DFT results

C6H6O4 (space group P21) was studied in r2SCAN+D3(BJ) (remark: doubtful: the cell isn't fully relaxed), where its E$_{form}$ equals -0.5 eV/atom.

Within GGA-PBEsol, Cu2ZnSiTe4 (space group P1) is found to have an atomic volume of 26 Å³/atom.

TiGa2 (space group Cmmm) was studied in r²SCAN, where its near-Fermi-level density of states (DOS, window half-width ≈ 0.2 eV) equals 0.381 states/eV per atom.

I1 N3 Pb1 (space group #11) was studied in LAK, where its median of the energy distribution of optical transitions equals 5.031 eV.

Within GGA-PBEsol, MnAgGa$_{2}$Te$_{4}$ (manganese silver gallium telluride) (space group I$\bar{4}$2m) (remark: without LO-TO splitting) is found to have a highest Γ-point phonon frequency of 204 cm⁻¹.

Within LDA, LaSn$_{2}$TaO$_{6}$ (lanthanum tin tantalum oxide) (space group Fm$\bar{3}$m) is found to have a hole conductivity effective mass (directional harmonic mean) of 0.437 m0.

Within r²SCAN, CdHgZn$_{4}$O$_{6}$ (cadmium mercury zinc oxide) (space group P3m1) is found to have an E$_{form}$ of -1.3 eV/atom.

C6Br4O6Ru2 (space group C2/m) (+3.6% shear strain between [100] and [010]) was studied in rVV10, where its strain-induced change in total energy equals 0.438 meV per atom and its shear stress equals 0.203 GPa.

Within HSE06, Y$_{2}$MnZrS$_{6}$ (yttrium manganese zirconium sulfide) (space group R3) (-0.8% isotropic strain within the (10$\bar{1}$0) plane) is found to have a lattice parameter c of 17.73 Å, a volumetric mass density of 3.763 g/cc, a mean nearest-neighbour (NN) spacing of 2.561 Å, a minimum first-shell distance around Zr of 2.516 Å, a distance from zirconium to the furthest atom in its first coordination sphere of 2.612 Å and an ε$_{⊥}$ (normal to the (10$\bar{1}$0) plane) of 0.830 %.

intermetallic Ag$_{2}$In$_{3}$Bi (space group Fmm2) was studied in GGA-PBEsol (remark: without LO-TO splitting), where its highest Γ-point phonon frequency equals 165 cm⁻¹.

Within PET-OMat-S (machine-learned potential), intermetallic PtCoNi$_{2}$Al$_{4}$ (space group Amm2) is found to have an atomic volume of 13 Å³/atom.

Within r2SCAN+rVV10+SOC, C$_{3}$HClTe$_{3}$ (space group P2$_{1}$/c) is found to have an effective mass of electrons of 1.54 m0.

Within LDA, Cd4SnSe5 (space group I-4) is found to have an effective mass of electrons of 1.08 m0.

Ga2SeS (space group R3m) (+1% biaxial strain in the (0001) plane) was studied in HSE06@PBE, where its calculated min. direct gap equals 1.816 eV.

Ba$_{2}$CuGe$_{2}$O$_{7}$ (space group P$\bar{4}$2$_{1}$m) was studied in r²SCAN, where its maximum spin magnetic moment on a single atom equals 0.684 μ_B.

Rb2LiRhF6 (space group Fm-3m) was studied in AM05, where its calculated min. direct gap equals 1.817 eV.

Within MS2, strontium indium sulfide (space group I422) (remark: doubtful: it includes the strain energy of another functional's geometry) is found to have an E$_{form}$ of -1.1 eV/atom.

Within HSE06, PrSCl (space group P4/nmm) (+3.6% [110]/[001] shear strain) is found to have a magnetic moment of 0.7 Bohr magnetons per atom.

Within r2SCAN+D3(BJ), Zr$_{3}$S$_{2}$Se$_{2}$Te$_{2}$ (space group P$\bar{3}$m1) (-1% isotropic strain within the (0001) plane) is found to have an atomic volume of 26 Å³/atom.

ordered Ga$_{0.5}$Al$_{0.5}$As$_{0.75}$Sb$_{0.25}$ (space group R3m) was studied in PET-MAD-S 1.6 (machine-learned potential), where its atomic volume equals 24 Å³/atom.

RbAs4N3O6 (space group P6/mmm) (on the lattice of KAs4N3O6) was studied in HSE06+D3(BJ), where its strong-absorption edge at α = 10 × 10⁴ cm⁻¹ equals 5.008 eV, its reflectance (589 nm) equals 10.19 %, its n at 589 nm equals 1.938, its imaginary refractive index (589 nm) equals 0.000, its n at 193 nm equals 2.324 and its imaginary refractive index (193 nm) equals 0.979.

Within r2SCAN+D3(BJ), LiCdCl$_{3}$ (lithium cadmium chloride) (space group C2/m) is found to have a calculated bandgap of 4.0 eV.

Within SevenNet-l3i5 (machine-learned potential), Pb$_{2}$Te$_{3}$ (lead telluride) (space group P1) is found to have a lowest optical phonon frequency at Γ (imaginary shown as negative) of 23.16 cm⁻¹.

Within r²SCAN, intermetallic YCo$_{2}$NiGa$_{4}$ (space group R$\bar{3}$m) (-1% [0001] uniaxial strain) is found to have an average strain perpendicular to the loading direction of 0.193 %.